Formula; Space group; Case; Theory; Remark; Result
polar orthorhombic HfO2 with Sn substituting for 6.25% of the cations; -; (001) film with ε_xx = ε_yy = -2% in the film plane, one quasirandom Hf30Sn2O64 supercell, monodomain, index 1 for the long axis, index 3 for the polarization direction relative to fluorite; DFT-LDA; not checked against measurements; "piezoelectric coefficient e33 -1.00 C/m²; piezoelectric coefficient e31 -0.90 C/m²; piezoelectric coefficient e32 -1.42 C/m²; piezoelectric coefficient e15 -0.02 C/m²; piezoelectric coefficient e24 0.78 C/m²"
clean NiAl(110); -; "surface Ni atom (bonded to 6 Al and 4 Ni, and to Ga of the adsorbate; 0.2 Å below the adsorbate-free surface's top heavy atom) beside intact adsorbed GaEt3, areal coverage of 1.08 per square nanometer"; r2SCAN on r2SCAN+rVV10 geometries; at best metastable, as a reacted form is lower; "Bader charge on Ni in the ground state -1.85 e; Bader charge of Ni with the core hole (hole charge included) -1.06 e"
single gas-phase pair of neutral Zr and La atoms; -; lowest-energy state found, with respect to the isolated atoms; scalar-relativistic r2SCAN; "not checked against measurements; r2SCAN's free Zr atom has a configuration that isn't the lowest in CCSD(T); r2SCAN's free La atom has a configuration that isn't the lowest in CCSD(T)"; "E_int at R = 1.1 Å 174.0 eV; E_int at R = 1.2 Å 115.2 eV; E_int at R = 1.3 Å 76.29 eV; E_int at R = 1.4 Å 49.55 eV; E_int at R = 1.5 Å 31.79 eV; E_int at R = 1.6 Å 19.76 eV"
the gas-phase reaction MoO2(acac)2 → MoO(acac)2 + O; -; acac: acetylacetonato; a collision-limit estimate on CCSD(T)//PBE0-D3(BJ); "not checked against measurements; a ground state's spin is unsure"; "log10(k∞,max/s⁻¹) at 200 °C -41.0; log10(k∞,max/s⁻¹) at 300 °C -30.9; log10(k∞,max/s⁻¹) at 400 °C -23.7"
clean (111) surface of iridium; -; "N atom (bonded to 2 C and Ti, and to Ir of the surface; one of 3 alike) of intact adsorbed Ti(NMe2)4, areal coverage of 0.98 per square nanometer"; PBEsol ΔSCF on r2SCAN+rVV10 geometries; not checked against measurements; N 1s binding energy shift with respect to N bound to 2 C and one Ti in gas-phase TDMAT (work function of the adsorbate-free surface added) 1.49 eV
hydrogen interstitial near the interface between monoclinic HfO2(001) and amorphous SiO2; -; in m-HfO2, 5.6 Å from interface 2, coordinated to 1 O for q = +1 and 3 Hf for q = -1; DFT (r2SCAN); "one site in one model; its depth differs with its charge; the same calculation in HSE06 missed its lab check"; (+1/-1) charge transition level above the VBM of monoclinic HfO2 3.14 eV
Ni⁻ + OAc channel in DEA to Ni(OAc) in the gas phase; -; -; B2GP-PLYP-D3(BJ)//ωB97X-D3(BJ); not checked against measurements; thermochemical threshold at 0 K 2.97 eV
diamond cubic Si; Fd-3m; N on Si's site next to a vacancy of Si, net spin 1 μB at charge 0 and 0 μB at charge -1; DD-r2SCAN; "the spin is unsure; a lower electronic state was found; such barriers missed their lab check, and real ones can be far lower"; "classical thermal barrier for electron capture from the 1D configuration-coordinate model, starting charge state 0 0.25 eV; Marcus activation energy for electron capture by the defect in charge state 0 0.00 eV"
pre-reaction complex of the gas-phase insertion InCl3 + SiCl2 → In(SiCl3)Cl2; -; total electron spin 0; ωB97M-V//ωB97X-D3(BJ); not checked against measurements; enthalpy relative to the separated reactants at 298 K -76.8 kJ mol⁻¹
ordered Hf0.5Zr0.5O2; P21; W(Zr) center, ordered alloy, at the chemical-potential limit that minimizes the defect formation energy, μ_W = 0 eV and μ_Zr = -4.94 eV referenced to the elements; r2SCAN with HSE06 band edges; not checked against measurements; "formation energy E_f of the defect with charge -4 for a Fermi level at the top of the valence band 20.76 eV; defect formation energy E^f for a mid-gap Fermi level 0.23 eV"
reaction Rh(EtCp)(cod)(g) + 15 (CH3)2NNH2(g) → Rh(s) + 15 CH3NCH2(g) + 15 HCN(g) + 51/2 H2(g); -; cod: 1,5-cyclooctadiene; rev-vdW-DF2; this method missed its lab check, putting depositions too far uphill; "electronic reaction energy ΔE_r 28.88 eV; reaction Gibbs energy at 200 °C with all gaseous species at partial pressures of 1 bar -6.22 eV; reaction Gibbs energy at 300 °C with all gaseous species at partial pressures of 1 bar -11.99 eV; reaction Gibbs energy at 400 °C with all gaseous species at partial pressures of 1 bar -17.84 eV"
AlCu3; Pmmn; O(i) center, a < b setting; RPBE + defect scattering theory; not checked against measurements; average residual resistivity per at.% over crystal directions, dilute limit 10.7 μΩ cm per at.%
low quartz (silica); -; F(i)-Al(Si) pair, charge +1, spin 1/2, about C1 symmetry, nucleus: Al with 4 O at 1.66 to 1.86 Å, part of the defect, 1.74 Å from the atom with the most spin; r2SCAN on HSE06 geometries; "a lower, rearranged state exists; HSE06, which gave the structure, may spread the hole too far"; "²⁷Al quadrupolar coupling constant -17.6 MHz; Voronoi atomic spin population ρ -0.010 electrons"
hexagonal gallium nitride; -; Vac(Ga)-F(N) pair, charge 0, spin 1/2, about C1 symmetry, nucleus: N with 4 Ga at 1.94 to 1.96 Å, 2.98 Å from the atom with the most spin; r2SCAN on HSE06 geometries; in a test radical the isotropic part was over 25% off the all-electron value; "¹⁴N Fermi contact hyperfine constant 4.78 MHz; b(¹⁴N) in A∥ = a + 2b 2.04 MHz"
single gas-phase pair of neutral In and Sb atoms; -; lowest-energy electronic solution found; scalar-relativistic r2SCAN; -; "highest occupied one-electron energy level at an internuclear separation of 1.4 Å -6.40 eV; highest occupied one-electron energy level at an internuclear separation of 1.5 Å -6.20 eV; highest occupied one-electron energy level at an internuclear separation of 1.6 Å -6.02 eV; highest occupied one-electron energy level at an internuclear separation of 1.8 Å -5.69 eV; highest occupied one-electron energy level at an internuclear separation of 2 Å -5.40 eV; highest occupied one-electron energy level at an internuclear separation of 2.2 Å -5.15 eV"
low-density non-crystalline InGaZnO4 (mass density 5.24 g/cm³); -; "O atom (bonded to 2 In and 2 Zn; 3.00 Å from the defect) at an O vacancy holding one H (charge -1; as H on metal; the missing O was bonded to 1 In, 1 Ga and 1 Zn; nearest metals In at 1.5 Å, Ga at 1.7 Å, Zn at 1.9 Å, Zn at 3.4 Å and Zn at 3.4 Å)"; DFT (r2SCAN); "not checked against measurements; a learned potential made the glass; metals trap two of the electrons, and in HSE06 such forms are almost never as stable as charge +1; without the cell's charged background, about 0.2 eV higher per unit of positive charge; with the core hole its sign may differ"; "initial-state contribution to the O 1s binding energy shift from the average over O atoms in the defect-free film 0.18 eV; defect-induced initial-state shift in the O 1s binding energy of the same atom -0.16 eV"
bare W(110); -; "surface W atom (bonded to 10 W, and to Cl and Mo of the adsorbate; level with the adsorbate-free surface's top heavy atom; one of 2 alike) beside intact adsorbed MoCl5, coverage 0.88 per nm²"; r2SCAN on r2SCAN+rVV10 geometries; "may be in another magnetic state; at best metastable, as a reacted form is lower"; "Bader charge on W in the ground state 0.14 e; Bader charge of W with the core hole (hole charge included) -0.45 e"
a 5-layer stack of WSe2 in AbA CaC BcB AbA BaB stacking; -; sites lettered from the bottom, anions in capitals; HSE06 on r2SCAN+rVV10 geometries; not checked against measurements; calculated bandgap 1.6 eV
the reaction MoO2Cl2* → MoOCl2* + O* on Mo(321) precovered with 10.8 O per nm²; -; 1.11 nm² cell; RPBE//rev-vdW-DF2; "the layer rearranges into a higher form than its reference, and a lower one may exist; an adsorbed state may be short-lived; the barrier may be far too high, as the path may not begin at the reactant's lowest pose; the saddle has no imaginary mode on a rigid slab; an earlier saddle may be higher"; E_a from the adsorbed reactant 0.47 eV
the reaction TaBr5* + Al* → TaBr4* + AlBr* on Al-terminated Al3Ta(110); -; -; r2SCAN+rVV10//rev-vdW-DF2; "the same calculation in rev-vdW-DF2 missed its lab check; the saddle has no imaginary mode on a rigid slab; a lower path, on which other bonds change too, may exist; further bonds break past the saddle"; reaction barrier referenced to the separately adsorbed reactants 0.79 eV
B2CoTa; Pnma; geometry optimized at the r²SCAN level, axis convention b < a < c; LAK + Boltzmann transport with a constant relaxation time; "the same calculation in r2SCAN missed its lab check on Hall coefficients for a constant mean free path; a component's sign depends on the scattering that is assumed"; "ordinary Hall coefficient for B ∥ a and ω_cτ ≪ 1 at 295 K (R_H < 0 for electrons) 5.32 ×10⁻¹⁰ m³/C; initial slope dρ_H/dB of the ordinary Hall resistivity for B ∥ b at 295 K (negative if electron-like) 3.49 ×10⁻¹⁰ m³/C; 295 K low-field ordinary Hall coefficient (B along c, electrons negative, holes positive) -2.22 ×10⁻¹⁰ m³/C; direction-averaged ordinary low-field Hall coefficient R_H at 295 K (negative for electrons) 2.20 ×10⁻¹⁰ m³/C"
nickel disilicide; Fm-3m; freestanding 3.11-nm-thick (111)-oriented thin film, 30 atomic layers thick, terminated on each side by Si 0.78 Å above the next Ni plane before relaxation, current in the [10-1] direction at 300 K; RPBE on rescaled r2SCAN geometries; not checked against measurements; "width-normalized ballistic conductance 19.6 G₀/nm; conductance per unit cross-section in the ballistic limit 0.481 ×10¹⁵ S/m²; ballistic G/A as a fraction of the bulk value 0.807; σ/σ_bulk (same constant τ) 0.652"
a regular O atom near the interface of amorphous SiO2 on amorphous InGaZnO4; -; 2.2 Å into the amorphous InGaZnO4 from interface 1, total charge +1, reaction: O-H → H on another O, sought towards the channel's middle; HSE06 + transition-state theory with a kT/h prefactor; "one path at one site in one model; the products have a lower arrangement; not checked against measurements"; "log10(k_rev/s⁻¹) with zero-point energy correction at 125 °C 9.7; log10(k_rev/s⁻¹) with zero-point energy correction at 400 °C 11.2"
bare Cu(100); -; ordered monolayer of the carboxylic acid C9H18O2 (R-COOH → RCOO* + ½ H2, R = octyl), 4.51 molecules per nm², 2 per cell; rev-vdW-DF2; "this kind of calculation missed its lab check; such changes were mostly too negative"; work function change upon coating -0.99 eV